Calculated properties

Heusler TiCu₂Al, +2.4% (111) biaxial strain by SCAN => computed band-gap energy 0.0 eV
Bi8Te3 (R-3m), -1% biaxial strain in the (0001) plane by mBEEF => computed band-gap energy 0.0 eV